First-principles data

Task: estimate the rVV10 result for TaMn3S8 in R-3m, #166.
Answer: formation energy -0.80 eV/atom

Task: estimate the TM result for Ca3AgAl3Sn2 in P-62m, #189 (remark: doubtful: it includes the strain energy of another functional's geometry).
Answer: formation energy -0.44 eV/atom

Task: estimate the MACE-MPA-0 (machine-learned potential) result for Ga2AlB2N5 in Cm, #8.
Answer: formation energy -0.74 eV/atom

Task: estimate the SevenNet-0 (machine-learned potential) result for CaScCu2Ga2 in P-3m1, #164.
Answer: formation energy -0.45 eV/atom

Q: What does HSE06 give for Cu2GaBTeSe3 in P1, #1?
A: The formation energy is -0.35 eV/atom.

Task: estimate the PBEsol result for TaMoN2 in Pmm2, #25.
Answer: formation energy -0.92 eV/atom

Task: estimate the PBEsol result for RbAlSbH in P3m1, #156.
Answer: formation energy -0.35 eV/atom

Task: estimate the PBEsol result for Fe4ZrSi3 in P4/mmm.
Answer: formation energy -0.60 eV/atom